Calculated properties

## DyIr3B2 (P6/mmm, No. 191)
DFT-r2SCAN results
modulus of rigidity: 135 GPa
Young's modulus E: 347 GPa

## fct CoPt, (101) facet
DFT-r2SCAN results
r²SCAN adsorption energy of O: 0.11 eV
r²SCAN adsorption energy of C: 2.42 eV
r2SCAN-calculated ΔΔE_ads(C − O): 2.307 eV

## Y4Zr3O12 (P1, No. 1)
DFT-HSE06 results
formation energy: -3.69 eV per atom

## Ta2PtBe2 (P4/mbm, No. 127), (101) facet
DFT-r2SCAN results
E_vac − EF: 4.06 eV